Formula, Symmetry, Case, Method, Perpendicular strain ε⊥ along the (0001) normal [%]
Li4PCl, #166, "(0001) biaxial strain, ε = -1.5%", PBEsol, 0.595
zinc metasilicate, #155, "(0001) biaxial strain, ε = +1%", PBEsol, -0.533
CuInC2O6, #148, "(0001) biaxial strain, ε = +0.75%", PBE, -0.852
GeBi2Sb2Te7, #156, "(0001) biaxial strain, ε = +1%", rev-vdW-DF2, -1.119